reaction TeOF3(g) + e⁻ → TeF3⁺(g) + O(g) + 2e⁻ by CCSD(T)//ωB97X-D3(BJ) (remark: not checked against measurements) => thermochemical threshold energy at 0 K 11.31 eV
gas-phase dissociative electron attachment e⁻ + GaH3(PMe3) → GaH2(PMe3)⁻ + H by CCSD(T)//ωB97X-D3(BJ) (remark: not checked against measurements) => thermochemical threshold energy at 0 K 2.77 eV
dissociative electron attachment to gas-phase HfCl2Br yielding Br⁻ and HfCl2 by r2SCAN-D4//ωB97X-D3(BJ) (remark: not checked against measurements) => thermochemical threshold energy at 0 K 1.42 eV
reaction AsFBr(g) + e⁻ → AsBr⁺(g) + F(g) + 2e⁻ by B2GP-PLYP-D3(BJ)//ωB97X-D3(BJ) (remark: not checked against measurements) => thermochemical threshold energy at 0 K 12.97 eV
reaction AlCl(NiPr2)(g) + e⁻ → Al(NiPr2)⁺(g) + Cl(g) + 2e⁻ by ωB97M-V//ωB97X-D3(BJ) (remark: not checked against measurements) => thermochemical threshold energy at 0 K 10.66 eV
gas-phase dissociative ionization e⁻ + PH2Et → PH2 + C2H5⁺ + 2 e⁻ by r2SCAN-D4//ωB97X-D3(BJ) (remark: not checked against measurements) => thermochemical threshold energy at 0 K 10.93 eV
gas-phase dissociative electron attachment e⁻ + La(iPrCp)3 → La(iPrCp)2 + iPrCp⁻ by r2SCAN-D4//ωB97X-D3(BJ) (remark: not checked against measurements) => thermochemical threshold energy at 0 K 2.38 eV
gas-phase dissociative electron attachment e⁻ + PhNO2 → Ph + NO2⁻, parent molecule: nitrobenzene by B2GP-PLYP-D3(BJ)//ωB97X-D3(BJ) (remark: not checked against measurements) => thermochemical threshold energy at 0 K 0.94 eV
gas-phase dissociative ionization e⁻ + BH2Ph → BH2 + Ph⁺ + 2 e⁻ by r2SCAN-D4//ωB97X-D3(BJ) (remark: not checked against measurements) => thermochemical threshold energy at 0 K 13.05 eV
dissociative electron attachment to gas-phase IrO2Cl yielding IrO2⁻ + Cl by PBE0-D3(BJ)//ωB97X-D3(BJ) (remark: not checked against measurements) => thermochemical threshold energy at 0 K 0.03 eV
dissociative electron attachment to gas-phase GeH3(NiPr2) yielding H⁻ and GeH2(NiPr2) by B2GP-PLYP-D3(BJ)//ωB97X-D3(BJ) (remark: not checked against measurements) => thermochemical threshold energy at 0 K 2.74 eV
electron-impact ion-pair formation from gas-phase Mn(OH) giving Mn⁺ + OH⁻ by PBE0-D3(BJ)//ωB97X-D3(BJ) (remark: not checked against measurements) => thermochemical threshold energy at 0 K 8.99 eV